1. fcc Ag (111) on an α-AlAsO4 (01-12) substrate, fit 3: r²SCAN+rVV10 with HSE06 band edges (remark: this method failed a lab check: a barrier's change between two metals on one substrate) n-SBH 2.28 eV, p-SBH 3.95 eV
2. B2 PrMg (110) on a tetragonal PbTiO3 (100) substrate: r²SCAN+rVV10 with HSE06 band edges (remark: this method failed a lab check: a barrier's change between two metals on one substrate; 4f levels left out) n-SBH 0.218 eV, p-SBH 2.64 eV
3. rock-salt TbAs (100) on a cubic CaO (100) substrate: r²SCAN+rVV10 with HSE06 band edges (remark: this method failed a lab check: a barrier's change between two metals on one substrate; 4f levels left out) n-SBH 2.50 eV, p-SBH 2.82 eV
4. hcp Er (0001) on a cubic HfO2 (111) substrate: r²SCAN+rVV10 with HSE06 band edges (remark: this method failed a lab check: a barrier's change between two metals on one substrate; 4f levels left out) n-SBH 0.780 eV, p-SBH 4.65 eV